1. InNi2Pt [I-4m2, tetragonal]: GGA-PBEsol density of states within about 0.2 eV of the Fermi level 1.264 states/eV per atom, mean Fermi velocity 2.342 10⁵ m/s
2. YAgO2 [P63/mmc]: HSE06 hybrid DFT volume 16 Å³/atom